Computed values

r²SCAN run on K2TiMo3O12 [R-3m] finished: 3p orbital population per K atom (occupied states) = 6.0, centroid of the occupied K 3p PDOS (E_VBM = 0) = -12.06 eV, 3d orbital population per Ti atom (occupied states) = 1.9, centroid of the occupied Ti 3d PDOS (E_VBM = 0) = -2.81 eV, 4d orbital population per Mo atom (occupied states) = 3.3, centroid of the occupied Mo 4d PDOS (E_VBM = 0) = -4.08 eV
r2SCAN+rVV10 run on BiSn3Se6 [P21/m] finished: 4p orbital population per Se atom (occupied states) = 4.5, occupied Se 4p band center relative to the Fermi level = -3.01 eV
r²SCAN run on Y2FeIn8 [P4/mmm] finished: 4d orbital population per Y atom (occupied states) = 2.4, occupied Y 4d band center relative to the Fermi level = -2.32 eV, 3d orbital population per Fe atom (occupied states) = 6.8, occupied Fe 3d band center relative to the Fermi level = -2.55 eV, 5s orbital population per In atom (occupied states) = 1.1, occupied In 5s band center relative to the Fermi level = -5.73 eV
r²SCAN run on Ba2ZnRuO6 [Fm-3m] finished: 5p orbital population per Ba atom (occupied states) = 5.9, occupied Ba 5p band center relative to the Fermi level = -10.83 eV, 3d orbital population per Zn atom (occupied states) = 9.9, occupied Zn 3d band center relative to the Fermi level = -5.20 eV, 4d orbital population per Ru atom (occupied states) = 5.5, occupied Ru 4d band center relative to the Fermi level = -4.77 eV
r²SCAN run on Ba3Pd3In8 [Immm] finished: 5p orbital population per In atom (occupied states) = 2.3, occupied In 5p band center relative to the Fermi level = -2.48 eV
r2SCAN+U+rVV10 run on Cr3SBr4Cl3 [P3m1] finished: 3p orbital population per Cl atom (occupied states) = 5.4, centroid of the occupied Cl 3p PDOS (E_VBM = 0) = -2.73 eV
r2SCAN+U run on TlMgUBr6 [P-31c] finished: 4p orbital population per Br atom (occupied states) = 5.5, centroid of the occupied Br 4p PDOS (E_VBM = 0) = -3.35 eV
r2SCAN+rVV10 run on C15H15NSe2 [P-1] finished: 2p orbital population per C atom (occupied states) = 2.9, centroid of the occupied C 2p PDOS (E_VBM = 0) = -5.21 eV, 1s orbital population per H atom (occupied states) = 0.7, centroid of the occupied H 1s PDOS (E_VBM = 0) = -6.04 eV, 2p orbital population per N atom (occupied states) = 3.6, centroid of the occupied N 2p PDOS (E_VBM = 0) = -4.04 eV